Calculated properties

At the PET-OMAD-S (machine-learned potential) level, SnBa2Te3 (C2/c) (remark: without LO-TO splitting) shows a highest zone-center phonon frequency of 115 cm⁻¹.